DFT results

Within rev-vdW-DF2//r²SCAN+rVV10, pivalic acid adsorbed on methylated amorphous SiO2 (a model of SiOCH), with 2.8 Si-CH3 and 1.4 OH per nm² (1.45 nm² cell) (remark: not checked against measurements; one patch of a glass that a learned potential made; the slab may have a lower form) is found to have an adsorption energy for molecular (undissociated) adsorption, negative if favorable of -0.82 eV.